First-principles data

r²SCAN gives monoclinic ordered VTe0.75Se1.25 in Pm a crystallographic density D_x of 6.300 g/cc, an average nearest-neighbor distance of 2.489 angstrom, an a of 6.130 angstrom, a lattice parameter b of 3.428 angstrom, a length of lattice vector c of 12.32 angstrom and a β angle of the conventional unit cell of 91.92 °.
r²SCAN gives orthorhombic Al2TaC2 in Imm2 a crystallographic density D_x of 7.292 g/cc and an average nearest-neighbor distance of 2.096 angstrom.
GGA-PBEsol gives hexagonal LaNi2Ga in P63/mmc a crystallographic density D_x of 7.660 g/cc, an average nearest-neighbor distance of 2.524 angstrom, an a of 4.160 angstrom, a length of lattice vector c of 9.434 angstrom and an average La-site bond length (2 nearest neighbors) of 2.781 angstrom.
r2SCAN+D3(BJ) gives triclinic C6H5FN2 in P-1 a crystallographic density D_x of 1.470 g/cc, an average nearest-neighbor distance of 1.124 angstrom, an a of 5.962 angstrom, a lattice parameter b of 6.964 angstrom, a length of lattice vector c of 7.780 angstrom and a mean first-shell distance at the F site of 1.021 angstrom.
r²SCAN gives Ag2Sb2MnTe6 in C2/m a crystallographic density D_x of 6.691 g/cc, an average nearest-neighbor distance of 2.892 angstrom, an a of 7.333 angstrom, a lattice parameter b of 12.52 angstrom, a length of lattice vector c of 7.393 angstrom and a β angle of the conventional unit cell of 110.7 °.
r²SCAN gives monoclinic TiTa3C4 in C2/m a crystallographic density D_x of 12.14 g/cc, an average nearest-neighbor distance of 2.201 angstrom, an a of 10.41 angstrom, a lattice parameter b of 3.139 angstrom, a length of lattice vector c of 5.436 angstrom and a β angle of the conventional unit cell of 100.1 °.
r²SCAN gives tetragonal Zr5Cu2Zn in I4/mmm a crystallographic density D_x of 7.149 g/cc, an average nearest-neighbor distance of 2.879 angstrom, an a of 4.304 angstrom, a length of lattice vector c of 16.27 angstrom and an average Zn-site bond length (12 nearest neighbors) of 3.068 angstrom.
r²SCAN gives monoclinic TaNi7 in C2/m (magnetic moments reversed on every other (010) plane) a crystallographic density D_x of 10.91 g/cc and an average nearest-neighbor distance of 2.468 angstrom.
r²SCAN predicts that Ti3Sn in Pm-3m (-1.2% biaxial strain in the (110) plane) has a crystallographic density D_x of 6.176 g/cc, an average nearest-neighbor distance of 2.902 angstrom, a shortest bond length from Sn to its first coordination sphere of 2.902 angstrom, a maximum distance from Sn to its first-shell neighbors of 2.960 angstrom and an out-of-plane strain normal to (110) of 0.779 %. Experimentally, unstrained Ti3Sn (P63/mmc) has a density of 6 g/cm³.
r2SCAN+D3(BJ) gives triclinic C3H5NO2 in P-1 a crystallographic density D_x of 1.588 g/cc, an average nearest-neighbor distance of 1.126 angstrom, an a of 4.291 angstrom, a lattice parameter b of 6.074 angstrom, a length of lattice vector c of 7.527 angstrom and a mean first-shell distance at the O site of 1.344 angstrom.
GGA-PBEsol predicts that rhombohedral LiBi2NbO6 in R3 has a crystallographic density D_x of 7.757 g/cc, an average nearest-neighbor distance of 2.055 angstrom, an a of 5.664 angstrom, a length of lattice vector c of 14.19 angstrom and an average Bi-site bond length (3 nearest neighbors) of 2.307 angstrom.
r²SCAN gives monoclinic CsK2Cr3Te6 in C2/m (magnetic moments reversed on every other (001) plane) a crystallographic density D_x of 5.062 g/cc and an average nearest-neighbor distance of 2.975 angstrom.
r²SCAN gives Ag10Au2In3Sn in Pmmm a crystallographic density D_x of 10.83 g/cc, an average nearest-neighbor distance of 2.917 angstrom, an a of 5.846 angstrom, a lattice parameter b of 5.865 angstrom, a length of lattice vector c of 8.654 angstrom and an average Sn-site bond length (12 nearest neighbors) of 2.981 angstrom.
r²SCAN predicts that tetragonal Nb4W in I4/m has a crystallographic density D_x of 10.53 g/cc, an average nearest-neighbor distance of 2.801 angstrom, an a of 7.337 angstrom, a length of lattice vector c of 3.253 angstrom and an average Nb-site bond length (14 nearest neighbors) of 3.024 angstrom.
r2SCAN+D3(BJ) predicts that monoclinic C7H5BrS2 in P21 has a crystallographic density D_x of 1.938 g/cc, an average nearest-neighbor distance of 1.290 angstrom, an a of 3.950 angstrom, a lattice parameter b of 7.592 angstrom, a length of lattice vector c of 13.33 angstrom and a β angle of the conventional unit cell of 91.69 °.
HSE gives rhombohedral ordered CdS0.5Te0.5 in R3m (R3m-ordered, unlike-pair fraction 38%) a crystallographic density D_x of 5.286 g/cc, an average nearest-neighbor distance of 2.636 angstrom, an a of 4.399 angstrom and a length of lattice vector c of 86.48 angstrom.
r²SCAN predicts that orthorhombic Nb2TaIrO8 in Imm2 has a crystallographic density D_x of 8.188 g/cc, an average nearest-neighbor distance of 2.006 angstrom, an a of 6.879 angstrom, a lattice parameter b of 6.910 angstrom, a length of lattice vector c of 5.861 angstrom and an average Ta-site bond length (6 nearest neighbors) of 2.019 angstrom.
GGA-PBEsol gives tetragonal MnIr2Zn in P4/mmm (remark: not the ground state) a crystallographic density D_x of 16.10 g/cc, an average nearest-neighbor distance of 2.579 angstrom, an a of 2.690 angstrom, a length of lattice vector c of 7.194 angstrom and an average Mn-site bond length (12 nearest neighbors) of 2.591 angstrom.
r²SCAN gives orthorhombic HgCdSeTe in Pmm2 (Pmm2-ordered, unlike-pair fraction 67%) a crystallographic density D_x of 6.683 g/cc and an average nearest-neighbor distance of 2.724 angstrom.
r²SCAN predicts that tetragonal Nb2AuAl in I4/mmm has a crystallographic density D_x of 10.14 g/cc, an average nearest-neighbor distance of 2.754 angstrom, an a of 3.895 angstrom, a length of lattice vector c of 8.847 angstrom and an average Nb-site bond length (12 nearest neighbors) of 2.883 angstrom.
r²SCAN predicts that LaAgInGa2 in Imm2 has a crystallographic density D_x of 7.485 g/cc, an average nearest-neighbor distance of 2.740 angstrom, an a of 4.357 angstrom, a lattice parameter b of 4.433 angstrom, a length of lattice vector c of 11.51 angstrom and an average Ag-site bond length (5 nearest neighbors) of 2.662 angstrom.
GGA-PBEsol gives cubic MgMnCoPt in P-43m a crystallographic density D_x of 10.46 g/cc, an average nearest-neighbor distance of 2.517 angstrom and an a of 5.960 angstrom.
GGA-PBEsol gives HgMnTe2 in P3m1 (remark: not the ground state) a crystallographic density D_x of 6.571 g/cc, an average nearest-neighbor distance of 2.721 angstrom, an a of 4.518 angstrom, a length of lattice vector c of 7.300 angstrom and an average Mn-site bond length (4 nearest neighbors) of 2.705 angstrom.
r²SCAN gives trigonal Pd2AsTe3 in P-3m1 a crystallographic density D_x of 7.907 g/cc, an average nearest-neighbor distance of 2.642 angstrom, an a of 8.035 angstrom, a length of lattice vector c of 5.038 angstrom and an average As-site bond length (3 nearest neighbors) of 2.596 angstrom.